Relaxed structures from a DFT study of N on O's site near the interface of amorphous HfO2 on amorphous InGaZn4O7

They can include metastable forms and reference structures, such as a clean host or a free molecule. Learned potentials proposed many of the starting structures, and made any amorphous part.

A periodic cell (Ga11Hf40In11NO156Zn44, net moment 1 μB), relaxed in HSE06:
263
Lattice="11 0 0 0 11 0 0 0 26.5684" pbc="T T T"
O 4.464 8.564 0.03
O 4.917 2.684 0.092
O 0.018 6.862 0.486
O 3.075 6.373 0.677
O 9.799 9.171 0.655
O 6.88 9.017 0.802
Zn 7.386 7.089 1.054
Zn 0.546 0.181 1.2
Zn 6.071 1.635 1.335
In 3.066 2.975 1.25
O 6.222 5.507 1.317
Zn 2.944 8.297 1.325
In 8.327 10.4 1.426
O 5.069 10.972 1.547
O 1.526 4.368 1.631
O 1.832 9.765 1.583
N 9.813 0.883 1.892
Zn 4.403 5.831 2.099
Zn 10.302 7.857 2.082
O 2.019 1.468 2.227
Zn 3.247 10.913 2.271
Zn 5.703 9.218 2.385
O 4.478 3.788 2.614
Zn 6.854 4.243 2.583
O 8.983 4.199 2.58
O 8.473 7.291 2.713
O 4.405 7.881 2.739
Ga 9.107 2.409 2.766
O 7.189 2.214 2.917
Zn 1.543 5.259 3.308
O 7.206 10.09 3.421
O 0.126 6.554 3.652
Zn 1.126 2.07 3.789
O 3.345 5.807 3.93
O 10.291 9.207 3.875
In 8.985 5.725 4.031
O 4.009 10.567 4.077
Zn 5.817 0.244 4.28
Zn 8.283 8.7 4.301
O 10.112 1.984 4.358
Ga 3.786 7.501 4.448
O 6.969 4.793 4.509
Zn 10.216 0.002 4.607
O 1.881 3.643 4.621
In 4.018 3.92 4.675
O 2.202 8.489 4.701
Ga 0.417 8.001 4.76
Zn 6.829 2.918 4.944
O 5.079 2.105 5.009
O 1.286 0.413 5.138
Ga 2.728 10.178 5.27
O 8.192 7.191 5.561
O 5.116 7.552 5.673
O 9.911 4.969 5.798
Zn 6.416 6.103 5.939
Zn 0.88 4.725 5.984
O 8.98 10.525 6.043
Zn 9.585 3.056 6.064
O 6.072 10.885 6.295
O 10.949 7.975 6.532
O 7.806 2.396 6.596
O 4.951 4.532 6.611
O 2.028 6.053 6.645
Zn 4.673 1.282 6.707
Ga 1.168 1.402 6.71
Zn 5.411 9.077 6.797
Ga 7.718 0.508 6.915
O 3.41 9.72 6.932
O 0.36 3.003 6.969
In 9.349 6.607 7.237
Zn 10.149 9.612 7.337
O 2.848 1.262 7.439
Zn 3.529 5.37 7.61
Zn 1.727 7.57 7.738
O 0.143 0.289 7.752
O 7.375 5.541 7.824
In 6.398 3.714 8.221
O 5.231 2.042 8.435
O 6.322 8.384 8.406
Ga 2.657 10.494 8.497
O 7.687 0.285 8.723
O 10.481 5.56 8.688
O 9.347 8.416 8.718
Zn 0.548 3.921 8.764
O 1.443 9.105 8.846
O 2.501 4.147 9.013
O 3.455 6.924 8.971
Zn 3.278 2.37 9.204
Ga 0.223 0.919 9.483
Zn 4.599 8.39 9.517
Zn 5.728 0.599 9.628
In 6.658 6.462 9.58
O 4.187 10.29 9.633
O 10.626 2.576 9.837
In 7.681 9.366 9.806
O 2.02 0.762 9.856
O 5.28 4.874 9.911
O 7.317 3.145 10.317
In 10.896 8.946 10.288
Zn 8.246 1.401 10.403
Ga 10.192 5.94 10.438
O 10.087 10.863 10.403
In 3.26 5.503 10.516
O 8.345 6.11 10.832
O 6.013 7.956 10.888
O 4.074 2.074 11.008
O 0.494 7.11 10.992
O 6.9 10.996 11.08
Zn 5.559 3.353 11.298
O 8.907 8.852 11.483
In 3.314 10.967 11.548
Zn 8.369 4.24 11.586
O 10.367 4.567 11.677
Zn 10.736 2.637 11.8
O 1.573 9.785 11.924
O 2.255 4.574 12.115
O 3.671 6.884 12.126
Zn 2.006 7.934 12.166
O 9.05 1.593 12.29
Zn 9.381 10.612 12.259
Zn 2.749 2.648 12.403
Zn 8.25 7.371 12.526
Ga 5.128 7.931 12.611
O 4.701 9.729 12.598
Zn 6.368 10.765 12.94
O 1.009 1.811 12.961
O 5.111 3.996 13.118
Zn 0.517 5.416 13.061
O 3.708 0.931 13.446
O 6.522 7.012 13.43
O 8.14 4.072 13.522
Zn 3.452 5.078 13.646
Zn 1.017 10.832 13.692
O 6.522 1.593 13.794
O 9.52 6.624 13.836
O 1.348 7.091 13.766
Ga 8.247 2.248 13.87
O 10.175 9.941 13.893
Zn 6.448 5.06 13.953
Zn 10.697 8.078 14.343
O 7.163 9.582 14.296
O 2.938 3.169 14.414
O 10.897 4.209 14.599
Zn 4.059 10.243 14.614
Hf 4.793 2.212 14.684
O 4.502 8.176 14.715
O 2.171 9.696 14.878
Hf 1.115 2.65 14.985
O 9.282 1.492 15.188
Hf 9.234 5.208 15.288
Hf 2.559 7.685 15.405
Hf 8.739 10.279 15.416
O 3.077 5.729 15.455
Hf 6.506 7.818 15.534
O 0.943 0.809 15.584
O 7.232 5.852 15.591
O 4.758 0.669 16.023
O 5.092 3.752 16.029
O 0.627 7.923 16.145
O 8.464 8.298 16.11
O 8.156 3.712 16.205
O 7.537 0.423 16.588
O 10.227 9.947 16.701
O 1.806 3.262 16.806
Hf 1.283 10.218 16.858
O 9.759 5.96 17.049
O 5.395 6.556 17.02
O 5.856 9.084 17.011
Hf 3.358 4.588 17.132
Hf 8.73 2.049 17.229
O 2.898 8.735 17.163
Hf 6.589 4.691 17.361
Hf 10.12 7.927 17.503
Hf 5.836 0.04 17.679
O 10.244 3.456 18.029
O 1.895 0.651 18.066
Hf 4.46 7.902 18.183
O 10.124 0.998 18.349
O 7.256 2.846 18.342
O 2.96 6.193 18.305
Hf 0.894 2.26 18.53
O 4.884 4.236 18.484
O 7.69 5.802 18.749
O 0.407 9.24 18.67
O 8.758 8.612 18.928
O 4.731 9.852 18.995
O 7.47 0.248 19.053
O 5.105 1.459 19.232
O 2.321 3.764 19.181
Hf 9.586 5.046 19.173
O 0.167 6.603 19.155
Hf 9.326 10.562 19.592
O 5.595 7.343 19.817
Hf 1.803 5.637 20.05
Hf 4.19 3.222 20.096
Hf 7.646 7.549 20.226
Hf 7.216 1.959 20.336
O 8.671 3.552 20.406
Hf 1.157 8.872 20.444
O 0.652 1.981 20.552
O 2.729 7.537 20.583
O 2.425 10.395 20.563
Hf 4.396 10.968 20.59
O 10.959 4.591 20.728
O 8.959 1.058 20.914
O 8.976 6.321 20.929
O 5.901 3.379 21.131
O 10.875 10.367 21.06
O 3.37 1.685 21.214
O 3.524 4.927 21.178
O 8.342 9.457 21.292
O 6.175 0.492 21.503
Hf 10.026 2.673 21.617
Hf 4.667 7.325 21.662
Hf 1.615 0.755 21.903
O 4.753 9.384 21.876
O 10.97 7.978 21.985
O 6.714 7.871 22.098
O 1.388 5.896 22.278
Hf 10.227 5.809 22.454
O 5.682 5.824 22.632
Hf 6.69 9.902 22.633
O 7.827 2.487 22.746
Hf 9.889 9.808 22.834
O 1.75 9.68 22.916
O 10.887 1.105 23.033
Hf 6.5 4.034 23.004
O 1.712 3.172 23.146
Hf 2.905 4.638 23.145
O 10.244 3.912 23.193
O 3.51 7.17 23.339
O 8.194 5.403 23.435
Hf 1.473 7.681 23.449
O 8.281 10.814 23.623
O 4.586 3.456 23.702
O 2.528 0.919 23.78
O 8.803 8.219 23.757
Hf 7.113 7.034 24.076
O 10.931 6.599 24.33
O 6.121 8.929 24.444
O 5.741 0.703 24.453
Hf 7.763 1.493 24.634
O 10.921 9.38 24.555
Hf 0.525 2.375 24.744
Hf 4.013 1.833 24.869
Zn 9.11 4.138 24.895
O 2.467 5.55 24.912
Hf 1.891 10.339 24.946
O 7.109 3.503 25.024
O 9.512 2.08 25.204
O 5.611 6.092 25.224
O 2.188 8.329 25.264
Hf 3.887 7.068 25.449
Hf 9.898 7.921 25.604
O 2.411 2.825 25.797
O 10.916 4.085 25.757
O 3.664 10.971 25.806
O 0.764 0.665 25.889
O 8.203 6.853 25.861
Hf 5.578 10.166 26.058
Zn 5.929 4.426 26.261
Hf 1.173 5.382 26.515
O 7.249 0.591 26.555

A periodic cell (Ga11Hf40In11NO156Zn44, net moment 1 μB), relaxed in HSE06:
263
Lattice="11 0 0 0 11 0 0 0 26.5684" pbc="T T T"
O 4.45 8.538 0.042
O 10.953 6.899 0.517
O 3.014 6.412 0.661
O 9.838 9.261 0.694
O 6.838 8.998 0.866
In 3.04 3.005 1.011
Zn 0.226 10.773 0.992
Zn 7.34 7.074 1.086
Zn 6.015 1.624 1.219
O 6.241 5.481 1.329
Zn 2.933 8.347 1.347
O 1.504 4.374 1.497
In 8.237 10.406 1.495
O 5.039 10.95 1.494
O 1.846 9.869 1.583
N 9.787 0.878 1.916
Zn 4.405 5.869 2.051
Zn 10.236 7.834 2.126
Zn 3.233 0.025 2.277
O 4.539 3.783 2.326
Zn 5.62 9.253 2.484
O 2.478 1.812 2.626
Zn 6.702 4.142 2.686
O 8.839 4.119 2.655
O 8.435 7.288 2.742
Ga 8.919 2.327 2.827
O 4.35 7.846 2.771
O 7.028 2.048 2.851
Zn 1.43 5.288 3.179
O 7.196 10.092 3.442
O 0.081 6.581 3.637
Zn 0.867 2.014 3.661
O 3.3 5.65 3.842
O 10.263 9.201 3.896
O 4.097 10.616 4.046
In 3.563 3.434 4.073
In 8.898 5.702 4.055
Zn 5.901 0.5 4.183
Zn 8.244 8.695 4.33
O 9.985 1.931 4.387
O 1.548 3.669 4.474
O 6.901 4.915 4.514
Ga 3.719 7.336 4.468
O 2.209 8.471 4.674
Zn 10.181 10.971 4.655
Ga 0.413 8.009 4.769
O 1.286 0.406 5.097
O 4.93 2.254 5.05
Ga 2.776 10.179 5.193
Zn 6.363 3.438 5.575
O 8.169 7.226 5.617
O 5.035 7.559 5.696
O 9.888 4.999 5.809
Zn 0.862 4.765 5.969
Zn 6.421 6.224 6.021
Zn 9.537 3.089 6.076
O 8.97 10.567 6.109
O 6.081 10.997 6.224
O 10.975 7.965 6.545
O 2.122 6.018 6.605
Zn 4.646 1.283 6.736
Ga 1.17 1.41 6.667
O 7.763 2.501 6.709
Zn 5.414 9.155 6.727
Ga 7.699 0.594 6.925
O 0.349 3.009 6.946
O 5.327 4.631 6.918
O 3.442 9.813 6.886
In 9.377 6.617 7.282
Zn 10.164 9.62 7.347
O 2.832 1.319 7.439
Zn 3.644 5.328 7.55
O 0.212 0.27 7.751
Zn 1.753 7.491 7.774
O 7.612 5.57 8.021
O 6.337 8.442 8.35
O 5.263 2.058 8.462
In 6.54 3.729 8.463
Ga 2.653 10.504 8.474
O 7.697 0.317 8.731
Zn 0.637 3.94 8.733
O 10.658 5.638 8.697
O 9.379 8.445 8.739
O 1.49 9.075 8.842
O 3.507 6.905 8.943
O 2.591 4.16 8.991
Zn 3.33 2.376 9.207
Zn 4.627 8.399 9.443
Ga 0.264 0.949 9.466
Zn 5.736 0.593 9.622
In 6.73 6.509 9.629
O 4.195 10.291 9.613
O 10.701 2.615 9.822
In 7.7 9.396 9.79
O 2.054 0.763 9.857
O 5.378 4.911 10.068
In 10.929 8.974 10.284
Zn 8.276 1.373 10.433
O 7.375 3.135 10.41
Ga 10.265 5.954 10.443
O 10.121 10.903 10.396
In 3.332 5.51 10.509
O 8.428 6.143 10.88
O 6.051 8.021 10.858
O 4.1 2.087 11.033
O 0.518 7.155 11.036
O 6.908 0.011 11.085
Zn 5.589 3.34 11.386
O 8.93 8.897 11.482
In 3.344 10.977 11.539
Zn 8.434 4.286 11.624
O 10.429 4.579 11.686
Zn 10.772 2.646 11.784
O 1.602 9.807 11.935
O 2.308 4.593 12.115
O 3.711 6.912 12.111
Zn 2.044 7.952 12.162
O 9.092 1.602 12.303
Zn 9.436 10.629 12.266
Zn 2.765 2.658 12.408
Zn 8.311 7.411 12.539
Ga 5.168 7.954 12.581
O 4.729 9.745 12.605
Zn 6.397 10.779 12.944
O 1.029 1.825 12.968
Zn 0.569 5.429 13.069
O 5.142 4.002 13.184
O 6.558 7.037 13.411
O 3.728 0.941 13.454
O 8.177 4.089 13.543
Zn 3.477 5.085 13.663
Zn 1.056 10.846 13.695
O 6.545 1.611 13.793
O 1.391 7.105 13.77
Ga 8.273 2.26 13.872
Zn 6.488 5.094 13.949
O 9.55 6.647 13.86
O 10.21 9.954 13.905
Zn 10.742 8.093 14.345
O 7.19 9.593 14.301
O 2.954 3.178 14.421
O 10.926 4.231 14.61
Zn 4.085 10.254 14.61
Hf 4.811 2.225 14.691
O 4.532 8.187 14.725
O 2.198 9.709 14.89
Hf 1.13 2.658 14.986
O 9.31 1.512 15.193
Hf 9.263 5.224 15.299
Hf 2.592 7.698 15.405
Hf 8.768 10.29 15.419
O 3.097 5.739 15.469
Hf 6.531 7.837 15.527
O 0.966 0.82 15.597
O 7.255 5.874 15.593
O 4.782 0.671 16.023
O 5.095 3.751 16.058
O 8.489 8.315 16.117
O 8.173 3.734 16.214
O 0.656 7.932 16.151
O 7.559 0.435 16.584
O 10.252 9.958 16.708
O 1.819 3.275 16.809
Hf 1.309 10.223 16.864
O 5.41 6.556 17.02
O 5.887 9.084 17.017
Hf 3.372 4.599 17.144
O 9.784 5.973 17.067
Hf 8.746 2.064 17.224
O 2.924 8.737 17.171
Hf 6.6 4.703 17.361
Hf 10.142 7.942 17.502
Hf 5.855 0.043 17.673
O 10.252 3.47 18.038
O 1.918 0.656 18.076
Hf 4.486 7.904 18.179
O 10.136 1.005 18.339
O 7.262 2.843 18.337
O 2.978 6.201 18.334
Hf 0.905 2.265 18.515
O 4.898 4.255 18.499
O 0.434 9.243 18.667
O 7.699 5.808 18.751
O 8.783 8.61 18.937
O 7.48 0.239 19.046
O 4.743 9.854 18.988
O 5.118 1.46 19.223
O 2.329 3.768 19.185
Hf 9.59 5.059 19.178
O 0.187 6.621 19.187
Hf 9.336 10.566 19.582
O 5.604 7.354 19.83
Hf 4.204 3.22 20.088
Hf 1.812 5.63 20.064
Hf 7.654 7.572 20.244
Hf 7.221 1.954 20.316
O 8.669 3.56 20.405
Hf 1.152 8.843 20.449
O 0.639 1.983 20.53
O 2.721 7.515 20.64
O 2.426 10.369 20.563
Hf 4.395 10.963 20.578
O 10.949 4.6 20.744
O 8.968 1.062 20.897
O 8.963 6.319 20.947
O 5.918 3.377 21.12
O 10.874 10.343 21.052
O 3.363 1.679 21.178
O 3.526 4.904 21.201
O 8.341 9.462 21.293
O 6.175 0.493 21.483
Hf 10.023 2.68 21.606
Hf 4.679 7.327 21.677
Hf 1.601 0.754 21.861
O 4.746 9.391 21.884
O 10.967 7.927 21.999
O 6.715 7.895 22.116
O 1.388 5.849 22.314
Hf 10.209 5.811 22.471
O 5.726 5.827 22.632
O 7.848 2.475 22.741
Hf 6.671 9.929 22.652
Hf 9.903 9.782 22.829
O 1.697 9.624 22.899
O 10.881 1.073 23.023
Hf 6.517 4.024 22.988
O 1.69 3.08 23.061
Hf 2.874 4.555 23.136
O 10.255 3.895 23.201
O 3.537 7.186 23.357
Hf 1.502 7.642 23.438
O 8.222 5.39 23.462
O 4.599 3.418 23.628
O 8.304 10.783 23.625
O 2.572 0.836 23.696
O 8.844 8.162 23.735
Hf 7.113 7.027 24.074
O 5.778 0.612 24.346
O 10.964 6.59 24.404
O 6.135 8.893 24.46
Hf 7.776 1.463 24.62
O 10.888 9.417 24.595
Hf 4.07 1.751 24.742
Hf 0.502 2.342 24.711
Zn 9.112 4.104 24.893
O 2.491 5.513 24.893
Hf 1.902 10.319 24.906
O 7.117 3.478 25.012
O 9.514 2.047 25.217
O 5.614 6.068 25.228
O 2.168 8.311 25.264
Hf 3.892 7.047 25.452
O 2.423 2.753 25.633
Hf 9.888 7.939 25.603
O 10.931 4.065 25.732
O 3.689 10.933 25.741
O 0.786 0.642 25.883
O 8.18 6.92 25.884
Hf 5.579 10.116 26.067
Zn 5.971 4.413 26.276
Hf 1.115 5.462 26.432
O 7.239 0.542 26.508
O 4.918 2.633 26.496

A periodic cell (Ga11Hf40In11NO156Zn44, charge -1), relaxed in HSE06:
263
Lattice="11 0 0 0 11 0 0 0 26.5684" pbc="T T T"
O 4.915 2.674 0.08
O 0.009 6.852 0.518
O 3.085 6.37 0.664
O 9.765 9.138 0.663
O 6.896 9.04 0.813
Zn 7.363 7.095 1.045
O 1.909 9.889 1.069
Zn 0.416 0.278 1.293
Zn 6.07 1.648 1.349
In 3.038 2.964 1.253
O 6.201 5.5 1.31
Zn 2.953 8.317 1.267
In 8.347 10.441 1.437
O 5.08 10.978 1.532
O 1.52 4.376 1.611
Zn 4.384 5.798 2.091
Zn 10.227 7.831 2.105
O 1.977 1.466 2.248
Zn 3.227 10.942 2.154
N 9.79 0.685 2.303
Zn 5.684 9.216 2.374
O 4.445 3.759 2.601
O 8.986 4.167 2.55
Zn 6.927 4.258 2.55
O 8.421 7.206 2.718
O 4.344 7.901 2.692
Ga 9.136 2.367 2.819
O 7.176 2.224 2.921
Zn 1.547 5.208 3.316
O 7.126 10.031 3.472
O 0.118 6.452 3.704
Zn 1.056 2.061 3.828
O 10.252 9.053 3.85
O 3.357 5.797 3.912
In 9.008 5.665 4.048
O 3.935 10.553 3.992
Zn 9.974 0.02 4.216
Zn 5.747 0.204 4.282
Zn 8.226 8.627 4.265
Ga 3.761 7.505 4.413
O 10.125 2.209 4.467
O 6.974 4.774 4.501
O 1.895 3.632 4.64
O 2.166 8.48 4.636
In 4.016 3.903 4.665
Ga 0.397 7.935 4.77
Zn 6.822 2.888 4.898
O 5.062 2.082 5.006
O 1.267 0.413 5.114
Ga 2.678 10.182 5.223
O 8.169 7.172 5.573
O 5.104 7.556 5.628
O 9.902 5.001 5.871
Zn 6.409 6.1 5.911
O 8.992 10.634 5.929
Zn 0.871 4.702 5.989
Zn 9.557 3.088 6.127
O 6.039 10.881 6.303
O 10.953 7.983 6.548
O 7.743 2.43 6.63
O 4.949 4.534 6.601
O 2.02 6.051 6.637
Zn 4.638 1.281 6.706
Ga 1.117 1.383 6.675
Zn 5.38 9.066 6.776
Ga 7.705 0.518 6.869
O 3.372 9.708 6.887
O 0.36 2.999 7.019
Zn 10.106 9.655 7.202
In 9.339 6.618 7.251
O 2.813 1.253 7.428
Zn 3.519 5.36 7.601
Zn 1.73 7.576 7.721
O 0.154 0.253 7.763
O 7.369 5.537 7.836
In 6.412 3.691 8.169
O 5.202 2.051 8.434
O 6.3 8.375 8.387
Ga 2.642 10.503 8.467
O 7.688 0.28 8.685
O 10.481 5.579 8.718
O 9.322 8.463 8.656
Zn 0.542 3.929 8.78
O 1.487 9.082 8.876
O 2.496 4.152 9.027
O 3.466 6.909 8.962
Zn 3.26 2.367 9.198
Ga 0.227 0.921 9.477
Zn 4.584 8.393 9.499
Zn 5.736 0.594 9.582
In 6.641 6.443 9.581
O 4.187 10.297 9.601
O 10.612 2.57 9.849
In 7.656 9.365 9.775
O 2.021 0.766 9.853
O 5.276 4.86 9.927
In 10.853 8.934 10.197
O 7.322 3.13 10.317
Zn 8.258 1.389 10.391
O 10.093 10.862 10.402
In 3.272 5.502 10.519
Ga 10.186 5.937 10.467
O 8.333 6.1 10.844
O 6.004 7.954 10.873
O 4.059 2.078 11.017
O 0.457 7.146 11.011
O 6.894 0.001 11.052
Zn 5.56 3.34 11.286
O 8.884 8.848 11.451
In 3.332 10.975 11.534
Zn 8.366 4.225 11.585
O 10.37 4.563 11.697
Zn 10.731 2.626 11.808
O 1.605 9.82 11.956
O 2.262 4.583 12.128
O 3.659 6.904 12.116
Zn 1.985 7.957 12.155
Zn 9.401 10.588 12.248
O 9.052 1.574 12.297
Zn 2.747 2.65 12.409
Zn 8.249 7.375 12.52
Ga 5.126 7.933 12.598
O 4.719 9.734 12.592
Zn 6.385 10.765 12.923
O 1.01 1.825 12.975
O 5.12 3.992 13.121
Zn 0.537 5.41 13.071
O 6.518 7.014 13.426
O 3.723 0.93 13.456
O 8.149 4.064 13.528
Zn 3.462 5.07 13.657
Zn 1.035 10.831 13.69
O 6.531 1.585 13.798
O 9.512 6.63 13.843
O 1.355 7.096 13.766
Ga 8.257 2.239 13.874
O 10.181 9.936 13.892
Zn 6.457 5.059 13.951
Zn 10.703 8.075 14.346
O 7.176 9.583 14.29
O 2.946 3.167 14.422
O 10.908 4.217 14.613
Zn 4.068 10.243 14.608
Hf 4.803 2.208 14.688
O 4.509 8.181 14.719
O 2.183 9.696 14.894
Hf 1.122 2.651 14.998
O 9.292 1.495 15.199
Hf 9.238 5.209 15.292
Hf 2.566 7.684 15.408
Hf 8.747 10.28 15.418
O 3.089 5.728 15.463
Hf 6.511 7.821 15.535
O 0.954 0.807 15.586
O 7.236 5.852 15.59
O 4.771 0.674 16.034
O 5.101 3.751 16.039
O 0.635 7.917 16.149
O 8.466 8.303 16.116
O 8.168 3.715 16.221
O 7.546 0.423 16.593
O 10.242 9.944 16.693
O 1.82 3.256 16.816
Hf 1.295 10.218 16.861
O 5.41 6.561 17.027
O 5.862 9.089 17.013
Hf 3.371 4.58 17.144
O 9.766 5.964 17.051
Hf 8.738 2.046 17.247
O 2.904 8.728 17.172
Hf 6.6 4.693 17.374
Hf 10.13 7.931 17.509
Hf 5.845 0.045 17.69
O 10.262 3.452 18.038
O 1.916 0.645 18.072
Hf 4.47 7.905 18.19
O 2.975 6.19 18.309
O 10.143 0.993 18.353
O 7.267 2.855 18.358
O 4.897 4.234 18.498
Hf 0.909 2.248 18.552
O 0.414 9.251 18.676
O 7.706 5.805 18.757
O 8.768 8.622 18.93
O 4.735 9.856 19
O 7.489 0.272 19.057
O 5.089 1.46 19.234
O 2.341 3.759 19.185
Hf 9.607 5.048 19.178
O 0.181 6.615 19.151
Hf 9.34 10.568 19.617
O 5.614 7.353 19.818
Hf 4.198 3.209 20.11
Hf 1.821 5.642 20.053
Hf 7.667 7.556 20.234
Hf 7.242 1.978 20.362
O 8.703 3.564 20.412
Hf 1.169 8.884 20.448
O 0.7 1.958 20.568
O 2.749 7.548 20.578
O 2.437 10.397 20.615
Hf 4.407 10.968 20.606
O 10.999 4.594 20.713
O 8.988 1.079 20.916
O 9.007 6.332 20.931
O 5.911 3.396 21.127
O 10.891 10.368 21.08
O 3.529 4.924 21.18
O 3.41 1.673 21.293
O 8.364 9.469 21.296
O 6.198 0.495 21.491
Hf 10.082 2.684 21.611
Hf 4.684 7.338 21.664
O 4.777 9.393 21.884
Hf 1.641 0.742 22.003
O 10.998 7.998 21.999
O 6.736 7.881 22.096
O 1.409 5.915 22.28
Hf 10.253 5.838 22.47
O 5.694 5.836 22.618
Hf 6.719 9.915 22.633
O 7.81 2.491 22.729
Hf 9.931 9.814 22.87
O 10.866 1.122 23.029
Hf 6.503 4.045 23.012
O 1.751 9.717 23.009
O 1.716 3.135 23.1
Hf 2.891 4.616 23.134
O 10.263 3.939 23.174
O 3.536 7.219 23.348
O 8.205 5.403 23.438
Hf 1.51 7.726 23.469
O 8.306 10.816 23.628
O 4.585 3.459 23.693
O 8.842 8.201 23.746
O 2.401 0.93 23.948
Hf 7.135 7.041 24.074
O 10.963 6.608 24.341
O 5.756 0.699 24.413
O 6.176 8.938 24.439
Hf 7.766 1.502 24.625
O 10.909 9.413 24.623
Hf 0.544 2.352 24.751
Hf 4.015 1.836 24.873
Zn 9.132 4.138 24.883
O 2.494 5.532 24.894
O 7.107 3.503 25.017
O 9.514 2.108 25.175
O 5.631 6.076 25.206
Hf 1.874 10.322 25.232
O 2.159 8.265 25.316
Hf 3.907 7.047 25.439
Hf 9.908 7.915 25.625
O 10.944 4.089 25.736
O 3.732 0.002 25.816
O 2.426 2.849 25.798
O 8.2 6.857 25.862
O 0.693 0.726 25.981
Hf 5.623 10.176 26.046
Zn 5.922 4.412 26.26
O 7.259 0.609 26.54
Hf 1.181 5.398 26.5
O 4.495 8.565 26.548
